Compound	Space group	Theory	Result	measured
BiY4Te2Se	P2/m, No. 10	r²SCAN+rVV10	permittivity at 633 nm (ε1) 1.9; permittivity at 633 nm (ε2) 5.5	-
Mo3KTe3	P6_3/m, No. 176	r²SCAN+rVV10	field gradient Vzz (K) 0.42 ×10²¹ V/m²; field gradient's asymmetry (K) 0.00; quadrupole coupling size (K) 0.616 MHz; highest NQR line (K) 0.308 MHz; field gradient Vzz (Mo) -6.88 ×10²¹ V/m²; field gradient's asymmetry (Mo) 0.46	-
MoRhP	Pnma	DFT (r2SCAN)	interband ε2 (0.5 eV) 38; interband ε2 (0.75 eV) 37; interband ε2 (1 eV) 39; interband ε2 (1.25 eV) 35; interband ε2 (1.5 eV) 29; interband ε2 (2 eV) 29	-
MnZn2K2S4	C2/m, No. 12	DFT (r2SCAN)	theoretical band gap 1.86 eV	-
ZrCoIrSn	F-43m	DFT (r2SCAN)	nearest neighbours (Co–Sn) 2.79 Å; nearest neighbours (Zr–Co) 2.79 Å; nearest neighbours (Zr–Ir) 2.79 Å	-
SnGa4Se7	Pc, No. 7	r²SCAN+rVV10	shear modulus 18.0 GPa; Young's modulus 45.6 GPa; Poisson ratio 0.27; density 4.99 g/cm³; hydrostatic bulk modulus 32.3 GPa; universal anisotropy index 0.73	density 5.009 g/cm³ (monoclinic, single crystal, X-ray density)
Zn3Rh2Ca4	C2/m, No. 12	DFT (r2SCAN)	permittivity at 633 nm (ε1) -5.1; permittivity at 633 nm (ε2) 11	-
TaMnRuGa	F-43m	DFT (r2SCAN)	states at the Fermi level 0.49 per eV per atom	-
Re2NiBa4O12	R-3m, No. 166	r²SCAN+U	net moment 0.11 μB/atom	-
Pa2TlK3Te6	C2/m, No. 12	r²SCAN+rVV10	field gradient Vzz (Tl) 9.53 ×10²¹ V/m²; field gradient's asymmetry (Tl) 0.27	-
In6PdGe2	P-62m, No. 189	DFT (r2SCAN)	theoretical band gap 0.00 eV	-
Ba3Sc2Bi4	C2/m	r²SCAN+rVV10	energy of formation -1.00 eV/atom	-